DFT results

r2SCAN+rVV10 gives Fm-3m YN(100) on I4/mmm SrO2(001) a work of separation per unit area of 1.44 J/m^2, a smallest cross-interface atomic separation of 2.28 Å and an interface dipole potential step ΔV of 0.225 eV. r2SCAN+rVV10 gives Hf (0001)/TmTl (110), fit 4 a work of separation per unit area of 2.75 J/m^2, a smallest cross-interface atomic separation of 2.92 Å and a Φ(Hf) − Φ(TmTl) of 0.885 eV. r2SCAN+rVV10 gives Ru (10$\bar{1}$0)/SrO (100), fit 2 (remark: this method failed a lab check: work of separation) a work of separation per unit area of 1.14 J/m^2. r2SCAN+rVV10 gives HoTl (110)/CoSi$_{2}$ (110) a work of separation per unit area of 3.08 J/m^2, a smallest cross-interface atomic separation of 2.82 Å and a Φ(HoTl) − Φ(CoSi$_{2}$) of -1.24 eV. r2SCAN+rVV10 gives the GeP$_{2}$S$_{6}$ bilayer (remark: this method failed a lab check: work of separation) a separation energy per unit area of 0.264 J/m^2. r2SCAN+rVV10 predicts that In (110)/YSF (0001) (remark: this method failed a lab check: work of separation) has a work of separation per unit area of 0.381 J/m^2. r2SCAN+rVV10 predicts that InP (100)/orthorhombic SrZrO$_{3}$ (010), fit 2 has a work of separation per unit area of 1.24 J/m^2, a smallest cross-interface atomic separation of 2.11 Å and an interface dipole potential step ΔV of 0.386 eV. r2SCAN+rVV10 gives Cu (111)/CuSe$_{2}$ (101), fit 3 a work of separation per unit area of 1.50 J/m^2, a smallest cross-interface atomic separation of 2.32 Å and a Φ(Cu) − Φ(CuSe$_{2}$) of -0.194 eV.